compound & symmetry & theory & result & measured \\
\hline
rock-salt strontium oxide & Fm$\bar{3}$m, cubic & DFT (r2SCAN) & calculated density 5.01 g cm⁻³; formation energy with respect to competing phases -830 meV per atom; crystal binding energy relative to isolated atoms 5.29 eV/atom & density = 5.04 g/cm³, cohesive energy = 240 kcal/mol \\
triclinic Mg$_{38}$GeO$_{40}$ & P1, triclinic & hybrid DFT (HSE06) & calculated density 3.67 g cm⁻³; formation energy with respect to competing phases 20 meV per atom & - \\
KLaO2 & R-3m & r2SCAN+rVV10 & calculated density 4.76 g cm⁻³; formation energy with respect to competing phases -115 meV per atom; crystal binding energy relative to isolated atoms 5.61 eV/atom & density = 4.72 g/cm³ (α-NaFeO2 type, X-ray density) \\
monoclinic lithium iron(III) oxide & C2/m, monoclinic & DFT (r2SCAN) & calculated density 4.30 g cm⁻³; formation energy with respect to competing phases 79 meV per atom; crystal binding energy relative to isolated atoms 4.83 eV/atom & LiFeO2 (cubic, Fm-3m): density = 4.368 g/cm³ (single crystal) \\
hexagonal SnMgNaPS & P6$_{3}$mc, hexagonal & r2SCAN+rVV10 & calculated density 3.40 g cm⁻³; formation energy with respect to competing phases 46 meV per atom; crystal binding energy relative to isolated atoms 3.48 eV/atom & - \\
Pd2GaSn3 & R-3m & DFT (r2SCAN) & calculated density 8.31 g cm⁻³; formation energy with respect to competing phases 30 meV per atom; crystal binding energy relative to isolated atoms 3.83 eV/atom; DOS at E$_{F}$ 0.37 per eV per atom & - \\
SrGa6Al6O19 & P63mc & DFT (r2SCAN) & calculated density 5.13 g cm⁻³; formation energy with respect to competing phases 6 meV per atom; crystal binding energy relative to isolated atoms 5.71 eV/atom & - \\
tetragonal TaTi$_{2}$O$_{3}$ & P4/mmm, tetragonal & DFT (r2SCAN) & calculated density 7.76 g cm⁻³; crystal binding energy relative to isolated atoms 6.83 eV/atom; DOS at E$_{F}$ 0.62 per eV per atom & - \\
cubic CdNiLa$_{4}$ & F$\bar{4}$3m, cubic & DFT (r2SCAN) & calculated density 6.80 g cm⁻³; formation energy with respect to competing phases -3 meV per atom; crystal binding energy relative to isolated atoms 3.83 eV/atom; DOS at E$_{F}$ 0.82 per eV per atom & - \\
triclinic V$_{7}$TiMnAg$_{7}$O$_{8}$F$_{32}$ & P1, triclinic & HSEsol & calculated density 4.41 g cm⁻³; formation energy with respect to competing phases 25 meV per atom & - \\
orthorhombic Ga$_{6}$Hg$_{3}$Pd$_{2}$Ir$_{4}$Ru & Pmmm, orthorhombic & DFT (r2SCAN) & calculated density 13.99 g cm⁻³; formation energy with respect to competing phases 35 meV per atom; crystal binding energy relative to isolated atoms 4.22 eV/atom; DOS at E$_{F}$ 0.23 per eV per atom & - \\
trigonal Cu$_{10}$Ni$_{5}$BN & P3m1, trigonal & DFT (r2SCAN) & calculated density 8.75 g cm⁻³; formation energy with respect to competing phases 80 meV per atom; crystal binding energy relative to isolated atoms 4.39 eV/atom; DOS at E$_{F}$ 0.47 per eV per atom & - \\